Crystal  Space group  Theory  Bare Drude plasma energy [eV]  Lowest plasmon energy [eV]  Negative of the ratio of the real to the imaginary part of the permittivity at 633 nm  Total solar absorptance of an opaque surface [%]  Luminous transmittance of a 10 nm thick film [%]  Width of the hyperbolic frequency range [eV]
Ca₄PdIn₃  P4/mmm, No. 123  r²SCAN  5.89  10.69  1.0  31  45  0.00